C at the Σ5 (210)[001] symmetric tilt grain boundary in bcc Mo, one solute atom per 0.89 nm² by RPBE (remark: only its sign in r2SCAN was checked against measurements) → free-surface minus interface segregation energy per solute atom (Rice-Wang, negative = embrittling), with the solute at its as-cleaved surface site 0.10 eV
C at the fcc Cu Σ27(115)[1-10] symmetric tilt grain boundary, areal solute density 1/1.00 nm⁻² by DFT-PBEsol (remark: only its sign in r2SCAN was checked against measurements; the fracture surfaces are metastable) → Rice-Wang embrittlement energy per solute atom, signed negative for embrittlers and positive for cohesion enhancers, solute at its lowest-energy site on either fracture surface -0.47 eV
Ru substituting for Al at the (112)[1-10] symmetric tilt grain boundary in θ-CuAl2, one solute atom per 0.83 nm² by DFT-r2SCAN (remark: not checked against measurements; a lower, rearranged form isn't counted; the fracture surfaces are metastable) → free-surface minus interface segregation energy per solute atom (Rice-Wang, negative = embrittling), with the solute at its as-cleaved surface site 1.23 eV, Δ(2γ_int), solute left at its as-cleaved site 0.24 J/m2, free-surface segregation energy ΔE_seg^FS in CuAl2, relative to the solute on a substitutional bulk site, with the solute where cleavage leaves it (negative = segregation favored) 0.17 eV
Co substituting for Ru at the metastable form of the coincidence interface of RuAl(110) with O-terminated α-quartz SiO2(0001), one solute atom per 1.26 nm², matched at 10:6 surface cells, rotated by 0°, SiO2 strained by 1.1% and -1% by RPBE (remark: the same calculation in r2SCAN missed its lab check; an idealized interface, with no sites tried inside the SiO2; the partner has distorted; the clean interface may be only metastable; the host has moments that may be an artifact; the interface was relaxed in a higher electronic state; the conductor would break within itself first; the fracture surfaces are metastable; the bare oxygen-rich face may have a lower form) → Δ(2γ_int) per solute atom in the Rice-Wang model, solute on the RuAl fracture surface (negative = embrittling) 0.29 eV